Calculated properties

HSE06 predicts that Mg4Cd2Y3Ag3 in Imm2 has a formation energy per atom of -0.24 eV per atom.
AM05 gives Fe2Co2Ni in R3m (remark: doubtful: it includes the strain energy of another functional's geometry) a formation energy per atom of 0.07 eV per atom.